Simulation summary

According to r2SCAN, the neutral La vacancy (VLa) (next to 4 Ru and 10 Sn) in La$_3$Ru$_2$Sn$_7$ (P2/m) (24-atom supercell, referenced to the pure elements) (remark: doubtful: it includes the strain energy of another functional's geometry) has a formation enthalpy of 3.97 eV.

At the PBEsol level, neutral antisite Si on the Ga sublattice (SiGa) (4-fold site) in Ga$_3$La$_2$Pd$_4$Si (C222) (30-atom supercell, referenced to the pure elements) shows a formation enthalpy of -0.27 eV.

At the BEEF-vdW level, the neutral S vacancy (VS) (site 3 of 4) in Bi$_5$S$_7$ (C2/m) (S-rich limit, 36-atom supercell) (remark: doubtful: it includes the strain energy of another functional's geometry) shows a formation enthalpy of 1.16 eV.

According to r²SCAN+D3(BJ)-ATM, a neutral Ag-on-As antisite in AgAsO3 (R-3) (30-atom cell, from the pure elements) (remark: doubtful: it includes the strain energy of another functional's geometry) has a formation enthalpy of 5.93 eV.

At the PBEsol level, a neutral F interstitial in K3NaMo2O8 (P-3m1) (42-atom cell, from the pure elements) shows a formation enthalpy of -1.04 eV.

According to WC, the neutral Sb vacancy (VSb) (site 1 of 2) in Al$_6$As$_3$PSb$_2$ (Pm) (24-atom supercell, referenced to the pure elements) (remark: doubtful: it includes the strain energy of another functional's geometry) has a formation enthalpy of 3.17 eV.

At the LAK level, neutral N at an interstitial site (N$_{\mathrm{i}}$) in C15 Ir$_2$Yb (Ir-rich limit, 24-atom supercell) (remark: doubtful: it includes the strain energy of another functional's geometry) shows a formation enthalpy of 0.91 eV.

According to HSE06, the neutral Zn vacancy (VZn) (site 1 of 5) in InSr$_2$Zn$_7$ (P$\bar{4}$m2) (30-atom supercell, referenced to the pure elements) (remark: doubtful: it includes the strain energy of another functional's geometry) has a formation enthalpy of 0.83 eV.

At the HSE06 level, a neutral native Sc interstitial (Sc$_{\mathrm{i}}$) in AsScTe (P4/nmm) (24-atom supercell, referenced to the pure elements) (remark: doubtful: it includes the strain energy of another functional's geometry) shows a formation enthalpy of -0.44 eV.

According to PBEsol, the neutral Pd vacancy (VPd) (site 4 of 5) in In$_3$Pd$_{12}$W (P4/mmm) (32-atom supercell, referenced to the pure elements) has a formation enthalpy of 1.99 eV.

At the r2SCAN level, neutral antisite As on the Al sublattice (AsAl) (site 2 of 2) in Al$_2$As$_4$BGa (R3m) (32-atom supercell, referenced to the pure elements) (remark: doubtful) shows a formation enthalpy of 2.66 eV.

At the SOGGA level, the neutral S vacancy (VS) (site 1 of 6) in Cd$_2$MgS$_3$ (Cm) (36-atom supercell, referenced to the pure elements) shows a formation enthalpy of 3.45 eV.

According to TM, the neutral Ge vacancy (VGe) (next to 2 Ge and 2 Si) in CGe$_3$Si$_8$ (Cm) (36-atom supercell, referenced to the pure elements) (remark: doubtful: it includes the strain energy of another functional's geometry) has a formation enthalpy of 1.65 eV.

At the MACE-MPA-0 (machine-learned potential) level, neutral antisite Sn on the Ru sublattice (SnRu) in Ru$_3$S$_2$Sn$_2$ (R$\bar{3}$m) (28-atom supercell, referenced to the pure elements) shows a formation enthalpy of 1.44 eV.

According to TM, neutral antisite Ni on the Al sublattice (NiAl) (next to 6 Al, 2 Co, 2 Ir and 4 Ni) in Al$_6$CoIrNi$_4$ (I4mm) (24-atom supercell, referenced to the pure elements) (remark: doubtful: it includes the strain energy of another functional's geometry) has a formation enthalpy of 1.45 eV.

At the MACE-MPA-0 (machine-learned potential) level, neutral antisite Ta on the Nb sublattice (TaNb) in Co$_2$NbRu$_4$Ta (P4/mmm) (32-atom supercell, referenced to the pure elements) shows a formation enthalpy of -0.30 eV.

At the r2SCAN level, a neutral H interstitial in VO (P4/nmm) (32-atom cell, O-rich) (remark: doubtful: the cells may differ in a second way, such as a distortion that only some of them made, so their differences needn't come from the stated change) shows a formation enthalpy of -0.08 eV.

At the PBEsol level, neutral antisite Al on the In sublattice (AlIn) (site 3 of 3) in AlIn$_5$P$_6$ (Pmm2) (24-atom supercell, referenced to the pure elements) shows a formation enthalpy of -0.63 eV.

According to r²SCAN+SOC, a neutral Ge interstitial in CaRh2Ge2 (I4/mmm) (25-atom cell, from the pure elements) (remark: doubtful: it includes the strain energy of another functional's geometry) has a formation enthalpy of 3.82 eV.

At the r2SCAN level, the neutral Sc vacancy (VSc) (10-fold site) in CoSc$_2$Si$_2$ (C2/m) (30-atom supercell, referenced to the pure elements) shows a formation enthalpy of 3.72 eV.

At the r2SCAN level, a neutral S vacancy (next to 4 Hg) in Hg3Zn3S2Se4 (P3m1) (48-atom cell, from the pure elements) shows a formation enthalpy of 1.18 eV.

According to rMS-RPBEl, neutral B at an interstitial site (B$_{\mathrm{i}}$) in NNb$_3$Si (Cmcm) (30-atom supercell, referenced to the pure elements) (remark: doubtful: it includes the strain energy of another functional's geometry) has a formation enthalpy of 2.05 eV.

At the r²SCAN+SOC level, the neutral Te vacancy (VTe) in a sheet of MoSe$_2$Te$_2$W (36-atom supercell, referenced to the pure elements) (remark: doubtful: it includes the strain energy of another functional's geometry) shows a formation enthalpy of 2.16 eV.

According to r²SCAN+rVV10, the neutral Ti vacancy (VTi) (site 1 of 2) in C$_5$FTi$_6$ (C2/m) (36-atom supercell, referenced to the pure elements) has a formation enthalpy of 6.40 eV.

According to BEEF-vdW, a neutral In vacancy (next to 4 In and 1 Te) in In5Bi2Te (Fmm2) (32-atom cell, from the pure elements) (remark: doubtful: it includes the strain energy of another functional's geometry) has a formation enthalpy of 0.02 eV.

According to r2SCAN, neutral antisite Ag on the Mg sublattice (AgMg) in Ag$_3$Mg$_2$Sc$_2$Zn (P$\bar{4}$m2) (32-atom supercell, referenced to the pure elements) has a formation enthalpy of 0.50 eV.

According to r²SCAN+SOC, neutral H at an interstitial site (H$_{\mathrm{i}}$) in AlCa$_2$Ge$_4$Pt$_3$ (P$\bar{4}$m2) (30-atom supercell, referenced to the pure elements) has a formation enthalpy of 0.46 eV.

At the rMS-RPBEl level, neutral antisite Zr on the Ta sublattice (ZrTa) in Ir$_6$TaZr (P4/mmm) (32-atom supercell, referenced to the pure elements) (remark: doubtful: it includes the strain energy of another functional's geometry) shows a formation enthalpy of -0.09 eV.

According to MS-PBEl, neutral antisite Au on the Pd sublattice (AuPd) in AuPd$_2$ (I4/mmm) (Pd-rich limit, 27-atom supercell) (remark: doubtful: it includes the strain energy of another functional's geometry) has a formation enthalpy of 0.00 eV.

At the WC level, neutral antisite La on the Sr sublattice (LaSr) in LaPSeSr (R3m) (28-atom supercell, referenced to the pure elements) (remark: doubtful: it includes the strain energy of another functional's geometry) shows a formation enthalpy of -0.28 eV.

At the MS-PBEl level, neutral antisite Te on the S sublattice (TeS) (next to 3 Hf) in Hf$_2$S$_4$Te$_2$Zr (P$\bar{3}$m1) (36-atom supercell, referenced to the pure elements) (remark: doubtful: it includes the strain energy of another functional's geometry) shows a formation enthalpy of 1.42 eV.

According to PET-MAD-S 1.6 (machine-learned potential), neutral antisite Rh on the Ta sublattice (RhTa) in Cu$_2$RhTa (I$\bar{4}$m2) (36-atom supercell, referenced to the pure elements) has a formation enthalpy of -0.01 eV.